{"formula": "amorphous InGaZnO₄ quenched at 270 K/ps", "case": "O atom (bonded to 1 In, 1 Ga and 1 Zn at 1.84 to 2.09 Å), pristine, quenched model 1", "xc": "r²SCAN", "remark": "such values missed their lab check; a learned potential made the glass", "¹⁷O C_Q [MHz]": -5.71, "asymmetry parameter η of the electric field gradient tensor": 0.80}